hybrid DFT (HSE06) predicts that HfCuGe (P6₃/mmc) has an energy of formation of -0.50 eV/atom. MACE-MPA-0 (machine-learned potential) gives Au₂CoSn (F4̄3m) an energy of formation of 0.16 eV/atom. DFT (r2SCAN) predicts that Hf₅ZrO₂ (C2) has an energy of formation of -1.52 eV/atom. hybrid DFT (HSE06) gives Sc4W3S (Cmmm) an energy of formation of 0.39 eV/atom. PET-OMAD-S (machine-learned potential) gives In₆GaN₆Sb (R3m) an energy of formation of 0.02 eV/atom. DFT (r2SCAN) gives Ca2AgBiSe4 (P2/m) an energy of formation of -1.24 eV/atom. PET-OMAD-S (machine-learned potential) predicts that GeTi₄S₇Se₃ (P3m1) (remark: doubtful: it includes the strain energy of another functional's geometry) has an energy of formation of -1.09 eV/atom. SG4 gives Lu2Sc6SbAs7 (Imm2) an energy of formation of -1.33 eV/atom. DFT-LDA predicts that Rb₂TaSBr₅ (I4mm) (remark: doubtful: it includes the strain energy of another functional's geometry) has an energy of formation of -1.55 eV/atom. DFT-LDA gives BaNiSn₂ (Cmcm) an energy of formation of -0.57 eV/atom. rev-vdW-DF2 gives HfPtTe₄ (P2/m) an energy of formation of -0.48 eV/atom. hybrid DFT (HSE06) gives CrMnPt₄Al₂ (P4mm) (remark: doubtful: it includes the strain energy of another functional's geometry) an energy of formation of -0.92 eV/atom. PET-MAD-S 1.6 (machine-learned potential) predicts that Ca₂AgCuS₂F₂ (P4̄m2) has an energy of formation of -2.24 eV/atom. WC gives SrLa₂Ni₃Ag₃ (P6̄2m) (remark: doubtful: it includes the strain energy of another functional's geometry) an energy of formation of -0.07 eV/atom. DFT (r2SCAN) predicts that Mg₃Pb₃Se₅Te (P3m1) has an energy of formation of -0.91 eV/atom. SevenNet-l3i5+D3(BJ) (machine-learned potential) predicts that fluorite-type SiO₂ has an energy of formation of -1.66 eV/atom. Measurements on SiO2 (alpha, P3121) find a formation enthalpy of -3.1471 eV/atom (298 K).